First-principles data

| crystal | case | method | remark | ΔE_f (charge +2) [eV] |
|---|---|---|---|---|
| vacant O site in amorphous InGaZnO4 (270 K/ps quench) | site average, E_F at the conduction-band edge, referenced to ½O2 | HSE06 | a learned potential made the glass; not checked against measurements | 3.29 |